First-principles data

## Pb5Cu2Se6 in Cm
HSE06 with independent particles results
electronic permittivity by independent particles on HSE06's bands: 12.93
absorption coefficient at 248 nm on HSE06's bands: 116.62 per μm

## Ba₂Ca₂Zn₃As₃F₅ in P4/nmm, no. 129
HSE06 with independent particles results
electronic permittivity by independent particles on HSE06's bands: 6.94
absorption coefficient at 193 nm on HSE06's bands: 130.10 per μm

## LiBiS2 in I41/amd
HSE06 with independent particles results
electronic permittivity by independent particles on HSE06's bands: 13.62
absorption coefficient at 248 nm on HSE06's bands: 113.24 per μm